DFT results

[ωB97M-V//r2SCAN+rVV10] WOCl4 adsorbed on bare Si(100), with buckled dimers (p(2×2)), coverage 0.85 per nm², intact (remark: the same calculation in r2SCAN+rVV10 missed its lab check; not fully relaxed; at best metastable, as a reacted form is lower in r2SCAN+rVV10): adsorption energy (negative if bound) = -3.30 eV
[rev-vdW-DF2] SiF4 adsorbed on θ-TaN(0001), with a full layer of NH in the places of the next N, coverage 1.12 per nm², intact (remark: not checked against measurements; an idealized termination): adsorption energy (negative if bound) = -0.19 eV
[r2SCAN+rVV10] TiCl₄/Ge(100)-(2×1) with OH and H on opposite ends of each dimer and every OH on the same side of the row, molecularly adsorbed at 0.78 per nm² (remark: not checked against measurements): adsorption energy (negative if bound) = -1.20 eV
[optB88-vdW//rev-vdW-DF2] adsorbed PF₃ on Si-terminated tetragonal MoSi₂(112) (remark: the same calculation in rev-vdW-DF2 missed its lab check): adsorption energy (negative if bound) = -0.38 eV, formation energy (against HF(g), PH3(g) and H2(g)) = -1.92 eV
[RPBE] H₂S/TiC(100) adsorption system with a bare substrate, molecularly adsorbed at 0.82 per nm² (remark: the same calculation in r2SCAN+rVV10 missed its lab check; at best metastable, as a reacted form is lower in r2SCAN+rVV10): adsorption energy (negative if bound) = -0.09 eV
[rev-vdW-DF2//r2SCAN+rVV10] CO adsorbed on α-cristobalite SiO₂(101) with a mixed termination of 2.4 trimethylsiloxy and 2.4 OH nm⁻², molecularly adsorbed at 0.61 per nm² (remark: not checked against measurements; one of several forms of this termination): adsorption energy (negative if bound) = -0.25 eV
[RPA@PBEsol//r2SCAN+rVV10] Al(CH3)3 adsorbed on the bare Mo(110) surface, molecularly adsorbed at 0.89 per nm² (remark: not checked against measurements; counts from the monomer, though the vapour can be largely dimers; at best metastable, as a reacted form is lower in r2SCAN+rVV10): adsorption energy (negative if bound) = -1.56 eV
[r2SCAN+rVV10] adsorbed NH₃ on a fluorinated monoclinic HfO₂ (1̄11) surface carrying 18.3 F atoms per nm², molecularly adsorbed at 0.76 per nm² (remark: not checked against measurements; the surface is metastable, as it has a lower form; a bond of the surface opens): adsorption energy (negative if bound) = -1.42 eV
[RPBE//rev-vdW-DF2] C₂H₄ adsorbate on Al-terminated γ-TiAl (110) (remark: the same calculation in rev-vdW-DF2 missed its lab check): adsorption energy (negative if bound) = 0.53 eV, formation energy (against CH4(g) and H2(g)) = 2.95 eV
[HSE06-D3//r2SCAN+rVV10] aniline adsorbed on AlN(0001), with NH2 on three in four of the top Al atoms and NH3 on the rest, coverage 1.00 per nm², intact (remark: not checked against measurements; the slab has an unscreened polarization field): adsorption energy (negative if bound) = -0.64 eV
[RPBE//rev-vdW-DF2] Ru(tmm)(CO)3 adsorbed on Ru(0001) precovered with 1.9 tmm per nm², 1.59 nm² cell, tmm: trimethylenemethane (remark: the same calculation in rev-vdW-DF2 missed its lab check on clean surfaces): adsorption energy (negative if bound) = -0.15 eV
[r2SCAN+rVV10] MeCHO adsorbed on bare TiN(100), coverage 0.86 per nm², intact (remark: this method missed its lab check): adsorption energy (negative if bound) = -1.44 eV
[rev-vdW-DF2] SiH₃OC(CH₃)(CHC(CH₃)(O)) adsorbate on Pt(111) (remark: this method missed its lab check; a lower, chelated state may have been missed): adsorption energy (negative if bound) = -1.20 eV, formation energy (against CH4(g), H2O(g), SiH4(g) and H2(g)) = 3.95 eV
[r2SCAN+rVV10] AlMe2Cl adsorbed on fluorinated rutile GeO2(110), with 5.6 terminal F and 5.6 bridging F per nm², molecularly adsorbed at 0.93 per nm² (remark: not checked against measurements; the gap nearly closes, so it's sensitive to the cell and method; depends on the slab's thickness; counts from the monomer, though the vapour can be largely dimers; at best metastable, as a reacted form is lower in r2SCAN+rVV10): adsorption energy (negative if bound) = -0.84 eV
[optB88-vdW//rev-vdW-DF2] Cu(acac)2 adsorbed on Al-terminated θ-CuAl2(001) precovered with 2.7 C2H5 per nm², 1.83 nm² cell, acac: acetylacetonate (remark: the same calculation in rev-vdW-DF2 missed its lab check on clean surfaces; the surface itself rearranges; a bond is so stretched that an adsorbate may be little more than its pieces; it may split as it lands): adsorption energy (negative if bound) = -4.85 eV, change in adsorption energy from the clean surface (positive if weaker) = -0.13 eV
[RPBE-D3//r2SCAN+rVV10] Sn(NMe2)4 adsorbed on hydroxylated anatase TiO2(001), with 4.7 terminal OH per nm², coverage 0.78 per nm², intact (remark: not checked against measurements; the real surface's reconstruction is left out): adsorption energy (negative if bound) = -1.32 eV